Calculated properties

zinc blende indium phosphide, P_In–Se_P complex, q = +1 by r2SCAN meta-GGA (remark: such values missed their lab check, which had only other elements; one k-point can split like atoms by about 0.3 eV) -> initial-state P 2p BE shift vs. pristine bulk (one atom, 1.6 Å from defect center) 1.56 eV, initial-state P 2p core-level shift (CLS) in binding energy vs. pristine bulk, mean over 3 atoms 3.1 Å from the defect centre 0.88 eV, initial-state In 3d core-level shift (CLS) in binding energy vs. pristine bulk, mean over 3 atoms 3.4 Å from the defect centre 0.29 eV, initial-state In 3d core-level shift (CLS) in binding energy vs. pristine bulk, mean over 6 atoms 4.3 Å from the defect centre 0.46 eV, initial-state P 2p core-level shift (CLS) in binding energy vs. pristine bulk, mean over 3 atoms 5.3 Å from the defect centre 0.14 eV